Relaxed structures from a DFT study of the gas-phase protolysis Sn(NH2)2Cl2 + NH3 → Sn(NH2)3Cl + HCl

They can include metastable forms and fragments. Learned potentials proposed many of the starting structures.

The reactants' complex (2 Cl, 7 H, 3 N and 1 Sn atoms, singlet), relaxed in ωB97X-D3(BJ):
13
pbc="F F F"
Sn 0.235 0.202 0.215
Cl 1.529 0.334 -1.83
Cl -1.407 -0.276 1.933
N 1.593 -0.958 1.088
H 2.545 -0.804 0.783
H 1.521 -1.018 2.095
N -0.409 2.075 0.017
H -0.784 2.486 0.861
H 0.238 2.699 -0.448
N -1.105 -1.055 -1.033
H -1.59 -1.733 -0.45
H -1.794 -0.442 -1.463
H -0.571 -1.512 -1.768
